* indium gallium oxide (amorphous, 3 In per 1 Ga), Ga atom (with a share of the trapped electrons; neighbours O at 1.85, 1.88 and 1.95 Å; nearest metal In at 2.96 Å; 3.04 Å from the defect) at interstitial H (charge -1; as a hydroxyl; nearest metals Ga at 2.3 Å, In at 2.6 Å, In at 2.8 Å, Ga at 3.0 Å and In at 3.3 Å): HSE06 on r²SCAN geometries (remark: such values missed their lab check; a learned potential made the glass; the structure isn't a minimum in HSE06; it may ionize in a larger cell; metals trap two of the electrons, and in HSE06 such forms are almost never as stable as charge +1; includes a lasting rearrangement of the glass) quadrupole coupling C_Q of ⁷¹Ga 15.3 MHz, field-gradient asymmetry η 0.66
* gallium zinc oxide (amorphous, 1 Ga per 1 Zn), Ga atom (bonded to 4 O at 1.83 to 1.87 Å) (the lower in coupling of 2 such), defect-free, melt-quenched sample 7: DFT-r2SCAN (remark: such values missed their lab check; a learned potential made the glass) quadrupole coupling C_Q of ⁷¹Ga 14.7 MHz, field-gradient asymmetry η 0.10
* gallium zinc oxide (amorphous, 1 Ga per 2 Zn), Ga atom (bonded to 4 O; 3.60 Å from the defect) (the higher in coupling of 2 such) at an O vacancy holding one H (charge +1; as H on metal; the missing O was bonded to 1 Ga and 3 Zn; nearest metals Ga at 1.8 Å, Zn at 2.3 Å, Zn at 2.4 Å, Zn at 2.5 Å and Zn at 3.6 Å): DFT-r2SCAN (remark: such values missed their lab check; a learned potential made the glass) quadrupole coupling C_Q of ⁷¹Ga 18.0 MHz, field-gradient asymmetry η 0.24
* indium gallium oxide (amorphous, 1 In per 5 Ga), Ga atom (bonded to 4 O; 3.84 Å from the defect) at an O vacancy holding one H (charge -1; as H on metal; the missing O was bonded to 3 Ga; nearest metals Ga at 2.0 Å, Ga at 2.2 Å, Ga at 2.2 Å, Ga at 3.4 Å and In at 3.5 Å): LAK on r²SCAN geometries (remark: such values missed their lab check; a learned potential made the glass; it may ionize in a larger cell; metals trap two of the electrons, and in HSE06 such forms are almost never as stable as charge +1; the sign means little, as η is near 1) quadrupole coupling C_Q of ⁷¹Ga 13.9 MHz
* gallium zinc oxide (amorphous, 5 Ga per 1 Zn), Ga atom (bonded to 5 O; 2.52 Å from the defect) at interstitial H (charge -1; as H on metal; nearest metals Ga at 1.6 Å, Ga at 2.1 Å, Ga at 2.5 Å, Ga at 3.0 Å and Ga at 3.7 Å): LAK on r²SCAN geometries (remark: such values missed their lab check; a learned potential made the glass; usually not the lowest form at this charge; includes a lasting rearrangement of the glass) quadrupole coupling C_Q of ⁷¹Ga -12.5 MHz
* Ga2O3 in the amorphous phase, Ga atom (bonded to 4 O; 3.12 Å from the defect) at interstitial H (charge +1; as a hydroxyl; nearest metals Ga at 2.5 Å, Ga at 2.5 Å, Ga at 2.7 Å, Ga at 2.9 Å and Ga at 3.1 Å): LAK on r²SCAN geometries (remark: such values missed their lab check; a learned potential made the glass) quadrupole coupling C_Q of ⁷¹Ga -16.4 MHz
* gallium zinc oxide (amorphous, 2 Ga per 1 Zn), Ga atom (bonded to 5 O at 1.84 to 2.05 Å), defect-free, melt-quenched sample 5: HSE06 on r²SCAN geometries (remark: such values missed their lab check; a learned potential made the glass) quadrupole coupling C_Q of ⁷¹Ga -21.7 MHz
* amorphous phase of In-Ga-Zn-O with 2:3:1 cation stoichiometry, Ga atom (bonded to 5 O at 1.84 to 2.31 Å), defect-free, melt-quenched sample 8: HSE06 on r²SCAN geometries (remark: such values missed their lab check; a learned potential made the glass) quadrupole coupling C_Q of ⁷¹Ga -12.3 MHz